Calculated properties

We ran PET-OMAD-S (machine-learned potential) on tetragonal B2Ga3InP6 [P-4m2] and found that its lowest zone-centre optic mode frequency (negative when imaginary) is 51.29 cm-1.
We ran MACE-MPA-0 (machine-learned potential) on cubic CuI2P2Rh2 [F-43m] and found that its lowest zone-centre optic mode frequency (negative when imaginary) is 42.06 cm-1.
When cubic Nb-Mn-Co-Al compound NbMnCoAl [F-43m] (-0.5% biaxial strain in the (001) plane) is calculated with MACE-MPA-0 (machine-learned potential), the lowest zone-centre optic mode frequency (negative when imaginary) is 212.5 cm-1.
When orthorhombic Ca2GeO4 [Pbam] is calculated with MACE-MPA-0 (machine-learned potential), the lowest zone-centre optic mode frequency (negative when imaginary) is -46.18 cm-1.
We ran GFN1-xTB (tight binding) on hexagonal ZrWS4 (zirconium tungsten sulfide) [P-6m2] (remark: doubtful: it relaxed to a cell whose proportions differ from the given one's by over 8%) and found that its lowest zone-centre optic mode frequency (negative when imaginary) is 23.73 cm-1.
We ran DFT-PBEsol on tetragonal Li2MnCoP2 (lithium manganese cobalt phosphide) [P-4m2] (-1% biaxial strain in the (001) plane) and found that its lowest zone-centre optic mode frequency (negative when imaginary) is 233.7 cm-1.
When tetragonal CSi3 [P-4m2] is calculated with DFT-PBE, the lowest zone-centre optic mode frequency (negative when imaginary) is 189.1 cm-1.
When CdFeO2 [P4/mmm] is calculated with DFT (LDA), the lowest zone-centre optic mode frequency (negative when imaginary) is 121.4 cm-1.
We ran SevenNet-l3i5 (machine-learned potential) on AlInGaN3 [I4mm] and found that its lowest zone-centre optic mode frequency (negative when imaginary) is 88.89 cm-1.
When tetragonal ScGaAlN3 (scandium gallium aluminum nitride) [I4mm] is calculated with DFT-PBE, the lowest zone-centre optic mode frequency (negative when imaginary) is 117.3 cm-1.
We ran MACE-MPA-0 (machine-learned potential) on tetragonal AsGa2Sb [P-4m2] (on the lattice of In2AsSb) and found that its lowest zone-centre optic mode frequency (negative when imaginary) is 78.32 cm-1.
When monoclinic Br3Sb [C2/m] (-0.8% uniaxial strain along [100]) is calculated with PBE+D3(BJ), the lowest zone-centre optic mode frequency (negative when imaginary) is 13.72 cm-1.
We ran Vashishta (force field) on low cristobalite (O2Si) (at 3 GPa) and found that its lowest zone-centre optic mode frequency (negative when imaginary) is 78.68 cm-1.
When cubic Mg-Al compound MgAl2 [Fd-3m] (+1.5% biaxial strain in the (001) plane) is calculated with DFT-PBE, the lowest zone-centre optic mode frequency (negative when imaginary) is 107.7 cm-1.
When wurtzite BP (-1% biaxial strain in the (0001) plane) is calculated with PET-OMat-S (machine-learned potential), the lowest zone-centre optic mode frequency (negative when imaginary) is 211.9 cm-1.
We ran SevenNet-0 (machine-learned potential) on rhombohedral MgInAlO4 (magnesium indium aluminum oxide) [R3m] (+2% uniaxial strain along [1-100], other dimensions held) and found that its lowest zone-centre optic mode frequency (negative when imaginary) is 110.7 cm-1.